First-principles data

HfZr2CN2 in P-3m1, (10-10) surface, 11.2 Å film by DFT (PBE) -> work function Φ 3.63 eV
Hf2ZrC3 in #71, (001) slab, d_slab = 9.8 Å by DFT (PBE) -> work function Φ 3.46 eV
WTi3C4 in R-3m, (11-20) surface, 6.1 Å film by DFT (PBEsol) -> work function Φ 3.96 eV
HfTi2N3 in I4/mmm, (110) surface, 8.7 Å film by DFT (PBE) -> work function Φ 2.46 eV
L10 NiZn in P4/mmm, (110) surface, 9.6 Å film by DFT (r2SCAN) -> work function Φ 4.53 eV
RuNiGe2 in #26, (010) slab, d_slab = 6.2 Å by DFT (PBEsol) -> work function Φ 4.38 eV
HfTaS2Te2 in #10, free-standing 2D crystal, 1L by PBE+D3(BJ) -> work function Φ 4.62 eV
HfCoNiSi2 in #119, (100) slab, d_slab = 7.5 Å by DFT (PBE) -> work function Φ 4.44 eV
ordered NbS0.5Se1.5, free-standing 2D crystal by optB86b-vdW (remark: doubtful) -> work function Φ 5.75 eV
MoPb2 in P6422, (0001) surface, 5.0 Å film by revPBE -> work function Φ 3.38 eV
Fe2SSe, sheet by DFT (r2SCAN) (remark: doubtful) -> work function Φ 4.93 eV
SnCu, (10-10)-oriented film, approximately 11 Å thick, with Ti on the outermost Sn sites by r2SCAN+rVV10 -> work function Φ 4.82 eV
NaBi in P4/mmm, (110) surface, 7.2 Å film by DFT (PBE) -> work function Φ 3.47 eV
Ag3In in #12, (100) slab, d_slab = 10.1 Å by optB88-vdW -> work function Φ 4.19 eV
SnCdTe2 in #166, (11-20) slab, d_slab = 6.5 Å by DFT (PBEsol) -> work function Φ 4.59 eV
lautite (CuAsS) in Pnma, (001) surface, 8.0 Å film by DFT (PBEsol) -> work function Φ 4.91 eV
CaCo2As2, (101)-oriented film, ca. 7 Å thick, in the ordered crystal's own setting, outermost As sites occupied by Sb by DFT (PBEsol) -> work function Φ 4.44 eV
TiPtSi2 in Pmn21, (100) surface, 4.0 Å film by RPBE -> work function Φ 4.30 eV
γ′-NbCo3, (111) slab, d_slab = 6.2 Å by DFT (PBEsol) -> work function Φ 5.01 eV
Li3Mg2, (110) film, about 9 Å thick by DFT (PBEsol) -> work function Φ 3.26 eV
hcp copper, (10-10) slab, d_slab = 8.7 Å by DFT-LDA -> work function Φ 4.96 eV [observed: Cu (Fm-3m): work function 4.7 eV (approximate value, photoelectric)]
InSbTe3, sheet by DFT (PBEsol) (remark: doubtful) -> work function Φ 4.98 eV
Ge2SbScSe5 in #156, free-standing 2D crystal, 2-layer stack by DFT-LDA (remark: doubtful) -> work function Φ 4.32 eV
rock-salt PbSe in Fm-3m, (110) surface, 6.6 Å film by hybrid DFT (HSE06) -> work function Φ 4.52 eV
CoFe, (110)-oriented film, approximately 10 Å thick, with Pt on the outermost Fe sites by DFT (PBEsol) -> work function Φ 5.50 eV
TaSn2S3Se3, neutral Sn vacancy defect (next to 2 S and 4 Se) in a sheet, periodic cell with 27 atoms by DFT (PBE) (remark: doubtful) -> work function Φ 6.02 eV
CoNiSi2 in #26, (010) slab, d_slab = 17.5 Å by DFT (PBE) -> work function Φ 4.17 eV
zinc indium sulfide, free-standing 2D crystal, biaxial strain ε_∥ = +1.2% by r2SCAN+rVV10 (remark: doubtful) -> work function Φ 4.34 eV
FeCoB in #69, (110) slab, d_slab = 7.1 Å by DFT (PBE) -> work function Φ 4.22 eV
VWSi4 in #65, (100) slab, d_slab = 11.2 Å by DFT (r2SCAN) -> work function Φ 4.13 eV
Y3Ag2, (100)-oriented film, approximately 8 Å thick, with Li on the outermost Ag sites by DFT (PBE) -> work function Φ 3.21 eV
ZrTaC2 in #166, (11-20) slab, d_slab = 9.6 Å by DFT (PBEsol) -> work function Φ 3.67 eV